DFT results

PbBiO2 (space group P63/mmc) by revPBE -> mean density of states in a window of roughly ±0.2 eV centred on EF 0.500 states/eV per atom
Fe7Pt (space group Cmmm) by DFT (PBEsol) -> mean density of states in a window of roughly ±0.2 eV centred on EF 0.657 states/eV per atom, spin polarization around the Fermi energy -10.61 %, highest spin magnetic moment among all atomic sites 2.651 Bohr magnetons